[r2SCAN meta-GGA] ordered Mg0.5Zn2.5Ga4 [I-4]: real permittivity ε′ at 633 nm = -29, ε2 at 633 nm = 50
[r²SCAN+rVV10] BaSc2Sb2 [I4/mmm]: real permittivity ε′ at 633 nm = 9.4, ε2 at 633 nm = 9.2